compound & symmetry & system & functional & result & lab value \\
\hline
BaK$_{2}$Te$_{2}$ & P$\bar{3}$m1 & compare: mixture & BEEF-vdW against the same mixture & formation energy from competing phases (BEEF-vdW) 51 meV per atom & - \\
SrSiF6 & R-3m & - & r²SCAN+U, at the ground state's structure & estimated depth of the Eu²⁺ 5d level below the conduction band minimum 0.94 eV & - \\
F$_{2}$TeTh & Cmcm & - & r²SCAN+D4 & total magnetic moment per atom 0.0 μB/atom & - \\
YScNi & Pnma & - & r²SCAN & average volume per atom 21 Å3/atom & - \\
B2 ScRh & Pm-3m & (111) surface & r²SCAN & surface energy σ 2.0 J/m^2 & - \\
Lu5ScGa10O24 & C2 & - & r²SCAN & formation energy from the elements -2.7 eV/atom & - \\
ZrMnP & Pnma & - & r²SCAN & average volume per atom 15 Å3/atom & - \\
Cs2CaCl4 & I4/mmm & - & r²SCAN+rVV10 & ρ 3.05 g/cm3; signed distance to the hull of all other phases (positive above) 7 meV per atom; cohesive energy E$_{c}$ 3.87 eV/atom & - \\
Ca$_{2}$HfSb$_{2}$Sc & P$\bar{4}$m2 & - & r²SCAN & theoretical energy band gap 0.0 eV & - \\
NiAs-type IrSn(10$\bar{1}$0) slab & - & - & GGA-PBE & work function φ 4.4 eV & - \\
CCaN$_{2}$ & R$\bar{3}$m & - & r²SCAN+U ΔSCF, scaled to measurement & lowest Eu²⁺ 4f–5d absorption energy 2.49 eV; photon energy of the Eu²⁺ 5d–4f luminescence 1.93 eV & - \\
20 µm, 4×10¹⁵ cm⁻³ doped 2H-Al$_{3}$InN$_{4}$ drift layer & - & - & GGA-PBEsol & energy of formation from the binary constituents 61.5 meV per atom & - \\
Si: the Si(001) surface with 1 Ge and 3 H added, structure ccb383 & - & - & PBEsol & energy referenced to the starting point 0.64 eV & - \\
ErSiTc & Pnma & - & r²SCAN & formation energy from the elements -0.7 eV/atom & - \\
I$_{4}$LaTl & C2/m & - & G₀W₀@r²SCAN & bandgap calculated with G0W0 3.59 eV & - \\
MgNb$_{2}$O$_{6}$ & P$\bar{3}$1m & - & r²SCAN & ρ 4.86 g/cm3; signed distance to the hull of all other phases (positive above) 105 meV per atom; cohesive energy E$_{c}$ 6.40 eV/atom & MgNb2O6 (magnocolumbite, Pbcn): density 4.99 g/cm³ \\
2H-CuInO2 & P63/mmc & interstitial O & r²SCAN & O binding energy (one added atom) 0.75 eV; ΔV$_{rel}$(O_i) 1.8 Å3; total magnetic moment of the cell with one extra O atom relative to the pristine cell 2 Bohr magnetons; abs(ΔV) for one added O atom 1.8 Å3 & - \\
CsIrSn4 & I4/mcm & (001) surface, another cut & GGA-PBE & surface energy σ 0.3 J/m^2 & - \\
Au$_{4}$Sc(110) slab & I4/m & - & r²SCAN+rVV10 & work function φ 4.8 eV & - \\
AlCLuO & R$\bar{3}$m & - & r²SCAN & ρ 7.52 g/cm3; signed distance to the hull of all other phases (positive above) 0 meV per atom; cohesive energy E$_{c}$ 6.48 eV/atom & - \\
Au$_{2}$Mg$_{10}$Pd$_{9}$ & P$\bar{3}$ & - & r²SCAN & formation energy from the elements -0.7 eV/atom & - \\
Pd(111) (ε = −2%, T = 200 °C) & - & - & RPBE & d-band center ε$_{d}$ -1.80 eV; min. ΔE$_{ex}$ with the 2nd layer 0.00 eV & - \\
Se$_{3}$Ti & P2$_{1}$/m & - & vdW-DF-cx & formation energy from the elements -0.7 eV/atom & - \\
As$_{2}$BaO$_{11}$Ta$_{2}$ & R32 & - & r²SCAN & theoretical energy band gap 3.9 eV & - \\